Simulation summary

[r²SCAN] Y6NbO12 [R-3] (remark: In frozen waves, with the same functional and other k-points, the mode nearest to the one at 82 cm⁻¹ lies at 115, so that frequency is doubtful): highest mode slope = 5.3 cm-1/GPa, highest mode Gruneisen parameter = 1.17, least Gruneisen parameter of modes from 50 cm-1 = 1.0, bulk modulus = 162 GPa
[r²SCAN] ordered In0.25Ga0.75N [Cm]: highest mode slope = 4.6 cm-1/GPa, highest mode Gruneisen parameter = 1.19, least Gruneisen parameter of modes from 50 cm-1 = -0.9, bulk modulus = 178 GPa
[r²SCAN] stannite Cu2HgGeS4: highest mode slope = 7.5 cm-1/GPa, highest mode Gruneisen parameter = 1.53, least Gruneisen parameter of modes from 50 cm-1 = 0.8, bulk modulus = 77 GPa
[r²SCAN] diamond (C): highest mode slope = 2.9 cm-1/GPa, highest mode Gruneisen parameter = 0.98, least Gruneisen parameter of modes from 50 cm-1 = 0.98, bulk modulus = 451 GPa; vs observed: bulk modulus 444 GPa (diamond, 295 K)
[r²SCAN] SmCdGa [P-62m]: highest mode slope = 3.7 cm-1/GPa, highest mode Gruneisen parameter = 1.56, least Gruneisen parameter of modes from 50 cm-1 = 1.4, bulk modulus = 71 GPa
[r²SCAN] hR24-WB3 [R-3m]: highest mode slope = 5.2 cm-1/GPa, highest mode Gruneisen parameter = 1.59, least Gruneisen parameter of modes from 50 cm-1 = 0.12, bulk modulus = 298 GPa
[r²SCAN] Ho2OSeF2 [P63/m]: highest mode slope = 3.9 cm-1/GPa, highest mode Gruneisen parameter = 0.71, least Gruneisen parameter of modes from 50 cm-1 = 0.6, bulk modulus = 102 GPa
[r²SCAN] Cs3Ga2F9 [P63/mmc]: highest mode slope = 6.9 cm-1/GPa, highest mode Gruneisen parameter = 0.29, least Gruneisen parameter of modes from 50 cm-1 = -0.19, bulk modulus = 25 GPa